Computed values

F2 Ta1 Te1 (space group P4/mmm, No. 123), neutral tantalum vacancy, 32-atom cell, from the pure elements; PET-MAD-S 1.6 (machine-learned potential); defect formation energy: -1.36 eV
Ti4InC2Sb (space group P-6m2), (11-20) surface, 8.0 Å film; DFT (LDA) (remark: doubtful: it includes the strain energy of another functional's geometry); surface energy: 2.21 J/m2
As1 Br2 K1 Sn2 (space group P6̄m2, No. 187), (112̄0) face, 6.3 Å film; DFT-PBEsol; electron affinity: 4.18 eV
ordered In₀.₂₅Al₀.₇₅N (space group P3m1, No. 156); DFT (r2SCAN); volume: 11.6 Å³/atom
In6 N5 P1 (space group P3m1, No. 156); DFT-PBE; energy of formation: 0.10 eV/atom
As2 Se3 (space group C2/m, No. 12), 2D form, 3 layers; HSE03; theoretical smallest direct gap: 1.047 eV; vs experiment: bulk As2 Se3 (phase not stated): smallest direct gap = 2.2 eV (single crystal, optical absorption and photoconduction)
Ag, substitutional lithium, 6.25% Li; DFT-PBEsol; density of states within about 0.4 eV of the Fermi level: 0.250 states/eV per atom
La1 Y1 (space group P3m1, No. 156); SevenNet-0 (machine-learned potential); lowest optical phonon at the zone centre (negative if imaginary): 26.18 cm⁻¹
AgCu4Al5 (space group Cm), (010) surface, 6.1 Å film; DFT-PBEsol; theoretical band gap: 0.00 eV
Cl4 Fe1 K1 (space group P2₁/c, No. 14), selenium substitutional on chlorine (site 2 of 4), 1 in 16; DFT (r2SCAN); substitution energy: 2.53 eV
rock-salt ZrN (space group Fm-3m), Pb substituting for Zr, 1 in 16; r2SCAN+SOC; density of states within about 0.4 eV of the Fermi level: 0.306 states/eV per atom
SnSi5Ge6 (space group Cm), neutral Sn-on-Ge antisite (site 5 of 6), 36-atom cell; DFT-PBEsol; mean outward shift of the defect site's first shell of neighbours: 0.124 Å; largest shift of a host atom: 0.135 Å
HfSn3S8 (space group P1), neutral Hf interstitial, 48-atom cell; PBE+D3(BJ); theoretical gap between filled and empty levels: 0.000 eV
C1 Mo2 N2 Nb1 (space group P3m1, No. 156), neutral molybdenum vacancy (next to 6 N), 24-atom cell; DFT-PBE; mean outward shift of the defect site's first shell of neighbours: 0.069 Å; largest shift of a host atom: 0.131 Å
MgZnO2 (space group P-4m2); DFT-PBE; elastic constant C44: 70.54 GPa; Poisson's ratio (Hill average): 0.339; longitudinal speed of sound in a polycrystal: 6.597 km/s; transverse speed of sound in a polycrystal: 3.258 km/s; elastic Debye temperature: 472.4 K
ordered CdTe₀.₂₅S₀.₂₅Se₀.₅ (space group Cm, No. 8); Stillinger-Weber (force field); transverse speed of sound in a polycrystal: 2.278 km/s; elastic Debye temperature: 247.1 K